Within PET-OMat-S (machine-learned potential), FeSc3N (space group Pm-3m) is found to have a longitudinal sound speed in the polycrystalline material of 6.559 km/s, a transverse wave speed c$_{T}$ in a polycrystalline solid of 3.852 km/s and a Debye temperature from elastic constants of 496.2 K.
Within PET-OMAD-S (machine-learned potential), LaScZn$_{2}$ (space group No. 225) is found to have a longitudinal sound speed in the polycrystalline material of 3.802 km/s, a transverse wave speed c$_{T}$ in a polycrystalline solid of 1.810 km/s and a Debye temperature from elastic constants of 217.2 K.
Within r2SCAN meta-GGA, Eu2BiSb2 (space group Immm) is found to have a longitudinal sound speed in the polycrystalline material of 3.132 km/s, a transverse wave speed c$_{T}$ in a polycrystalline solid of 1.774 km/s and a Debye temperature from elastic constants of 185.6 K.
Within PET-OMAD-S (machine-learned potential), MgLu$_{3}$O (space group No. 221) is found to have a longitudinal sound speed in the polycrystalline material of 3.696 km/s, a transverse wave speed c$_{T}$ in a polycrystalline solid of 2.036 km/s and a Debye temperature from elastic constants of 248.6 K.
Cd$_{2}$Zn$_{4}$SeS$_{5}$ (space group No. 1) was studied in DFT (PBEsol), where its longitudinal sound speed in the polycrystalline material equals 4.747 km/s, its transverse wave speed c$_{T}$ in a polycrystalline solid equals 2.390 km/s and its Debye temperature from elastic constants equals 287.4 K.
TiTa2Mo (space group Fm-3m) was studied in PET-OMat-S (machine-learned potential), where its longitudinal sound speed in the polycrystalline material equals 4.309 km/s, its transverse wave speed c$_{T}$ in a polycrystalline solid equals 1.770 km/s and its Debye temperature from elastic constants equals 231.1 K.
Within SevenNet-0 (machine-learned potential), lithium tetraselenophosphate (space group No. 215) is found to have a longitudinal sound speed in the polycrystalline material of 2.214 km/s, a transverse wave speed c$_{T}$ in a polycrystalline solid of 1.169 km/s and a Debye temperature from elastic constants of 123.3 K.
BeMg3Te2S2 (space group Cm) was studied in DFT (PBEsol), where its longitudinal sound speed in the polycrystalline material equals 4.679 km/s, its transverse wave speed c$_{T}$ in a polycrystalline solid equals 2.301 km/s and its Debye temperature from elastic constants equals 263.8 K.
Within DFT (PBEsol), Ti3Fe3Ir3InGa2 (space group Imm2) is found to have a longitudinal sound speed in the polycrystalline material of 5.627 km/s, a transverse wave speed c$_{T}$ in a polycrystalline solid of 3.025 km/s and a Debye temperature from elastic constants of 422.1 K.
Sr$_{3}$Ca$_{3}$CoCu$_{2}$Al$_{3}$ (space group No. 8) was studied in DFT (PBEsol), where its longitudinal sound speed in the polycrystalline material equals 3.299 km/s, its transverse wave speed c$_{T}$ in a polycrystalline solid equals 1.429 km/s and its Debye temperature from elastic constants equals 155.3 K.
MgCuZnCdSe$_{4}$ (space group No. 82) was studied in DFT (PBEsol), where its longitudinal sound speed in the polycrystalline material equals 3.874 km/s, its transverse wave speed c$_{T}$ in a polycrystalline solid equals 1.603 km/s and its Debye temperature from elastic constants equals 187.4 K.
Zr2Ta5NbO12 (space group P1) was studied in DFT (PBEsol), where its longitudinal sound speed in the polycrystalline material equals 5.300 km/s, its transverse wave speed c$_{T}$ in a polycrystalline solid equals 2.794 km/s and its Debye temperature from elastic constants equals 387.8 K.